Computed values

crystal & symmetry & system & theory & surface energy [J/m²] \\
\hline
intermetallic Zr$_2$NbIn & P4/mmm & (110) slab, 9.9 Å thin film & r²SCAN+D3(BJ) & 2.01 \\